r2SCAN+rVV10 gives a single Co adatom on two layers of pseudomorphic Rh on Cu(111) (remark: probably depends on the cell's size; the slab's magnetism may be an artefact; the added element's arrangement is assumed) a d_min(adatom–Rh) at the lowest-energy adsorption site of 2.46 angstrom, a Δz from the clean surface's topmost atom, at the most stable binding site of 1.53 angstrom, a Bader charge in the most favourable adsorption site of 0.43 e and a size of the adatom's Hirshfeld spin moment at its lowest-energy binding site of 2.35 μ_B.